Computed values

olivine-type Mg2SnS4, interstitial S, under the most favorable growth conditions for the defect by r2SCAN with HSE06 band edges (remark: further charges may be stable) => formation energy ΔE_f with the Fermi level at the center of the bandgap 1.45 eV
Ba3Fe2O6(001) surface (I4/mmm), terminated by O over Ba, from the bulk band edges by r2SCAN+U => EA 1.7 eV
CuScS2(10-12) surface (P3m1), terminated by S over Cu, from the bulk band edges by HSE => E_vac − E_VBM 5.6 eV
CaZn(CO3)2 (R-3), Ca vacancy by r2SCAN with HSE06 band edges => free-to-bound emission linewidth at 300 K (electron capture in charge state -1) 0.88 eV
Y3ScO6 (R-3), Cl on O's site, site 18f at 0.03 0.21 0.4 by r2SCAN with HSE06 band edges => zero-phonon line for hole capture in charge state 0 5.02 eV, Franck-Condon shift d_FC for capture of a hole by a center of charge 0 1.21 eV, average phonon energy ⟨ħω⟩ for hole trapping at a defect of charge 0 52 meV, lower bound on the Huang–Rhys factor S for hole capture in charge state 0 23.2, classical barrier for nonradiative hole capture in charge state 0 2.98 eV, luminescence band maximum for radiative capture of a hole by the defect with charge 0 3.80 eV
two-layer pseudowollastonite (CaSiO3), small hole polaron by r²SCAN => trapping energy 1.05 eV, energy level above the valence band maximum 2.72 eV, lattice distortion energy 1.67 eV, hopping barrier 0.43 eV
TlGaI4(001) surface (P21/c), terminated by I over I, from the bulk band edges by HSE => E_vac − E_VBM 7.0 eV
baddeleyite-type HfO2, pair made of a C-on-O substitution and a C-on-O substitution by HSE (remark: C_O–C_O(+8) may not be converged; the host may rearrange around C_O–C_O(+8); a level of C_O–C_O may be missing; shallow levels aren't counted) => most positive stable net charge 8 e
Mg2NF (I41/amd), O on F's site by r2SCAN with HSE06 band edges (remark: further charges may be stable) => acceptor ionization energy (0/-) 1.04 eV, transition level ε(0/-) measured down from the CBM 2.56 eV
α-quartz SiO2 (P3221), pair made of a B-on-Si substitution and a Zr-on-Si substitution by r²SCAN => acceptor ionization energy (0/-) 1.32 eV
MgSiAsP (Cc), Nb on Si's site by r2SCAN with HSE06 band edges => N_unpaired (q = +1) 0.00, N_unpaired (q = 0) 1, N_unpaired (q = -1) 2
MgMo3S4(001) surface (P-1), terminated by MgS over S, from the bulk band edges by r²SCAN => EA 4.0 eV
Sc2Ni3Pt3(010) surface (Pmmm), terminated by Ni2Pt2 over Sc2NiPt and, on the other side, terminated by Sc2NiPt over Ni2Pt2 by r²SCAN => surface energy γ̄ (mean of top and bottom surfaces) 2.20 J/m², isotropic part of the mean tensile surface stress 1.6 N/m
La2ZrS5(011) surface (Pnma), terminated by La over S by r²SCAN => azimuthally averaged tensile surface stress 1.2 N/m
wurtzite ZnO, Ar interstitial migration, neutral charge state by RPA+ on r2SCAN's orbitals (remark: this method missed its lab check) => energy barrier for diffusion within the (0 0 1) plane 0.74 eV
Re6Se7I4 (R3c), Br on I's site, site 6a at 0 0 0.14, in equilibrium with the phases into which the crystal would decompose by r2SCAN+rVV10 with HSE06 band edges => energy of formation for net charge 0 with the electron chemical potential at the VBM 0.29 eV
CrB-type TaB(010) surface, terminated by B over Ta by r²SCAN => Δz of surface B (positive away from the slab center) -0.24 Å
SrPdIn(100) surface (Pnma), terminated by Sr over In by r²SCAN => Δz of surface Sr (positive away from the slab center) -0.12 Å
zinc-blende GaP (F-43m), N-on-P substitution by HSE (remark: at or just beyond a band edge in HSE06) => acceptor ionization energy (0/-) 2.28 eV, transition level ε(0/-) measured down from the CBM -0.05 eV [measured: GaP (F-43m): defect level below the conduction band = 0.01 eV (for N, isoelectronic trap (acceptor-like), N on P site)]
Na5WO4N (Cmc21), (110) surface, ending in NaO over NaO and NaWO, from the bulk band edges by r²SCAN => E_vac − E_VBM 4.7 eV
hexagonal GaN, pair made of a Cd-on-Ga substitution and a Ga vacancy by HSE (remark: Cd_Ga–v_Ga(+1) can rearrange into a lower defect; the host may rearrange around Cd_Ga–v_Ga(+1); Cd_Ga–v_Ga can rearrange into a lower defect) => net spin magnetic moment m_s at defect charge +1 1 μB
NbS(10-10) surface (P-6m2), terminated by S over Nb by r²SCAN => work function 4.7 eV
La3Mo4O16F (P-1), antisite F on the O sublattice, 2i, frac. coords. 0.45 0.83 0.0, growth conditions minimizing the defect's E_form by r2SCAN with HSE06 band edges => energy of formation for net charge +1 with the electron chemical potential at the VBM -2.64 eV, energy of formation for net charge 0 with the electron chemical potential at the VBM 1.36 eV, energy of formation for net charge -1 with the electron chemical potential at the VBM 6.01 eV
stetindite (CeSiO4), Nb-on-Ce substitution by r2SCAN with HSE06 band edges (remark: further charges may be stable) => N_unpaired (q = +1) 0.00, N_unpaired (q = 0) 1